Simulation summary

[HSE06 hybrid DFT] bixbyite diindium trioxide (space group Ia-3), indium-site vacancy complexed with a hydrogen interstitial, charge state -1, total spin 1/2, In site with CN = 6 (avg. In–O 2.19 Å), point group ≈ C1 (remark: this charge is never the stable one): net unpaired spin on all hydrogen atoms combined = 0.00 electrons, net unpaired spin on all indium atoms combined = -0.02 electrons, net unpaired spin on all oxygen atoms combined = 1.02 electrons
[r2SCAN on HSE06 geometries] sinoite (disilicon dinitride oxide), antisite oxygen on the nitrogen sublattice complexed with a hydrogen interstitial, spin-1/2 center with charge -1 and roughly C1 symmetry (remark: this charge is never the stable one): net unpaired spin on all hydrogen atoms combined = 0.08 electrons, net unpaired spin on all nitrogen atoms combined = 0.18 electrons, net unpaired spin on all oxygen atoms combined = 0.22 electrons, net unpaired spin on all silicon atoms combined = 0.51 electrons